Calculations on a substitutional tellurium impurity at the iodine site in triclinic HfBr2I2 (space group P-1, no. 2) (1-in-12 replacement) with r2SCAN+D3(BJ) yield a total magnetic moment per cell of 1 μB and a highest spin moment of any atom of 0.534 μB.

With DFT (LDA), we obtain for O substituting for F in AgTlGeF6 (space group P312) (16.7% O) a total magnetic moment per cell of 1 μB and a highest spin moment of any atom of 0.420 μB.

With MS-B86bl, we obtain for a substitutional germanium impurity at the phosphorus site in α-BaHfP2O8 (1-in-6 replacement) a total magnetic moment per cell of 1 μB and a highest spin moment of any atom of 0.685 μB.

Calculations on a substitutional fluorine impurity at the oxygen site (site 3 of 3) in monoclinic NaFeSe2O8 (space group C2/m, no. 12) (1-in-24 replacement) with DFT-PBEsol yield a total magnetic moment per cell of 14 μB and a highest spin moment of any atom of 3.734 μB.

Calculations on a neutral selenium vacancy defect (3-fold site) in rhombohedral Cr4SbSe8 (space group R-3m, no. 166) (calculated in a cell of 26 atoms) with DFT-HSE06 yield a total magnetic moment per cell of 24 μB and a highest spin moment of any atom of 3.387 μB.

With mTASK, we obtain for a substitutional zirconium impurity at the gallium site in 2H-gallium(II) sulfide (1-in-16 replacement) a total magnetic moment per cell of 1 μB and a highest spin moment of any atom of 0.615 μB.

With DFT-PBEsol, we obtain for a neutral H interstitial in TlCdSbCl6 (space group P312) (27-atom cell) a total magnetic moment per cell of 1 μB and a highest spin moment of any atom of 0.345 μB.

With r2SCAN+rVV10, we obtain for a substitutional mercury impurity at the gold site in orthorhombic KAuSe (space group Cmcm, no. 63) (1-in-8 replacement) a total magnetic moment per cell of 1 μB and a highest spin moment of any atom of 0.209 μB.

Calculations on a substitutional mercury impurity at the indium site in wolframite indium tantalate (1-in-8 replacement) with r2SCAN+D3(BJ) yield a total magnetic moment per cell of 1 μB and a highest spin moment of any atom of 0.236 μB.

Calculations on a substitutional gallium impurity at the silicon site (site 1 of 3) in trigonal TiCo6Si6 (space group P-31m, no. 162) (1-in-18 replacement) with TM (remark: doubtful) yield a total magnetic moment per cell of 2.134 μB.

With DFT-PBEsol, we obtain for a neutral sulfur vacancy defect (next to 1 Hf and 2 Zr) in a sheet of ordered Hf0.5Zr0.5S2 (calculated in a cell of 24 atoms) (remark: doubtful: the moment doesn't fit the electron count, so bands are partly filled on this k-mesh) a total magnetic moment per cell of 1.708 μB and a highest spin moment of any atom of 0.219 μB.

With DFT-r2SCAN, we obtain for a substitutional palladium impurity at the indium site in wurtzite indium(III) arsenide (x_Pd = 5.56%) (remark: doubtful) a total magnetic moment per cell of 0.250 μB and a highest spin moment of any atom of 0.060 μB.

With vdW-DF2, we obtain for a neutral copper self-interstitial in hexagonal KCuS (space group P63/mmc, no. 194) (calculated in a cell of 24 atoms) (remark: doubtful: the moment doesn't fit the electron count, so bands are partly filled on this k-mesh) a total magnetic moment per cell of 0.875 μB and a highest spin moment of any atom of 0.150 μB.

With DFT-r2SCAN, we obtain for a neutral arsenic vacancy defect (site 2 of 2) in orthorhombic Ga2Al2PAs3 (space group Pmm2, no. 25) (calculated in a cell of 32 atoms) (remark: doubtful: the moment doesn't fit the electron count, so bands are partly filled on this k-mesh) a total magnetic moment per cell of 0.778 μB and a highest spin moment of any atom of 0.119 μB.

Calculations on a neutral Fe-on-Rh antisite in RhFeNi2O6 (space group R3) (40-atom cell) with DFT-PBEsol (remark: doubtful) yield a total magnetic moment per cell of 9 μB and a highest spin moment of any atom of 1.443 μB.

With DFT (LDA), we obtain for a substitutional antimony impurity at the silicon site in rhombohedral Zr2Ge3SiN8 (space group R3m, no. 160) (1-in-4 replacement) a total magnetic moment per cell of 0.926 μB and a highest spin moment of any atom of 0.268 μB.